At the one-shot HSE06 on r2SCAN+rVV10 orbitals and geometries level, a free-standing (001) film of 6 cation layers cut from monoclinic (P21/c) HfO2 (2×1 cell, bare, doped with 1 La for Hf and 1 interstitial H per 53 Å² cell, dopants in the outermost cation layer) (remark: not checked against measurements) shows a solution energy with chemical potentials set by H2O, hexagonal La2O3 and monoclinic HfO2 of -2.348 eV per La.